{"compound": "amorphous InGaZnO4 (cooled at 270 K/ps)", "system": "O atom (bonded to 1 In, 1 Ga and 2 Zn at 1.83 to 2.24 Å), defect-free, quenched sample 3", "method": "HSE06 on r2SCAN geometries", "remark": "such values missed their lab check; a learned potential made the glass", "oxygen-17 quadrupolar coupling C_Q [MHz]": 2.91}